{"formula": "rock salt VC", "case": "+1% biaxial strain in the (001) plane", "xc": "rev-vdW-DF2", "density of states within about 0.2 eV of the Fermi level [states/eV per atom]": 0.576, "mean Fermi velocity [10⁵ m/s]": 4.597, "energy relative to the unstrained cell [meV/atom]": 4.054, "mean in-plane stress, positive in tension [GPa]": 7.082}
{"formula": "B1 PbSe", "case": "+3% uniaxial strain along [110], other dimensions held", "xc": "rev-vdW-DF2", "energy relative to the unstrained cell [meV/atom]": 6.627, "uniaxial stress, positive in tension [GPa]": 2.383}